Calculated properties

| Crystal | Case | Theory | Remark | Result |
|---|---|---|---|---|
| near-interfacial O_i defect in an a-HfO₂/a-In₂O₃ stack | interface 1, 1.0 Å inside the a-In₂O₃, the +2 charge state binding to 1 Hf and 2 In, the -2 state to 2 Hf and 2 In | HISS | one site in one model; the defect moves or rebonds away from this site; not converged with the cell's size; its depth differs with its charge; the same calculation in HSE06 missed its lab check | effective correlation energy U for defect charge q = 0 1.72 eV; effective correlation energy U for defect charge q = -1 -1.13 eV |
| missing As atom near the Al₂O₃/In₀.₅Ga₀.₅As(001) interface, As-terminated on the In₀.₅Ga₀.₅As side | 9.7 Å into the In₀.₅Ga₀.₅As from interface 1, the upper As-terminated (001) face of In₀.₅Ga₀.₅As against Al₂O₃, site bonded to 2 Ga + 2 In | r2SCAN | one site in one model; the defect moves or rebonds away from this site; not converged with the cell's size; the same calculation in HSE06 missed its lab check | effective correlation energy U for defect charge q = -2 -0.22 eV |
| interstitial O near the interface of Al2O3 on GaN(0001) | 2.2 Å into the GaN from interface 1, the Ga face, (0001), of GaN against Al2O3, bonded to 4 Ga at charge +2, bonded to 3 Ga at charge -2 | r2SCAN | one site in one model; not converged with the cell's size; the same calculation in HSE06 missed its lab check | effective correlation energy U for defect charge q = -1 -1.17 eV |
| an O vacancy near the interface of SiO2 on 4H-SiC(1-100) | 0.4 Å into the amorphous SiO2 from interface 1, at a site bonded to 2 Si | TASK | one site in one model; its rebonding leaves an atom further out short of a bond; involves a charge that breaks a bond of the interface's own; the same calculation in HSE06 missed its lab check | effective correlation energy U for defect charge q = 0 2.71 eV; effective correlation energy U for defect charge q = -1 0.67 eV |